{"formula": "subsurface interstitial H under the Cu(111) surface", "case": "the most weakly bound atom of an adsorbed layer of 15.8 H atoms/nm² (8 per cell), with the others left on the surface, most stable site up to 2.15 Å deep", "xc": "rev-vdW-DF2", "remark": "this method missed its lab check on pure metals; metastable, as a structure with another adatom moved lies lower", "energy with respect to surface-adsorbed H [eV]": 0.37}
{"formula": "subsurface H_i below the stepped Ir(211) surface", "case": "the most weakly bound atom of an adsorbed layer of 9.6 H atoms/nm² (7 per cell), with the others left on the surface, most stable site up to 2.15 Å deep", "xc": "r²SCAN+rVV10 on rescaled rev-vdW-DF2 geometries", "remark": "the same calculation in rev-vdW-DF2 missed its lab check on pure metals", "energy with respect to surface-adsorbed H [eV]": 1.44}
{"formula": "interstitial hydrogen just below the ruthenium (0001) surface", "case": "the most weakly bound atom of an adsorbed layer of 15.7 H atoms/nm² (9 per cell), with the others left on the surface, most stable site up to 2.15 Å deep", "xc": "RPBE on rescaled rev-vdW-DF2 geometries", "remark": "the same calculation in rev-vdW-DF2 missed its lab check on pure metals", "energy with respect to surface-adsorbed H [eV]": 0.82}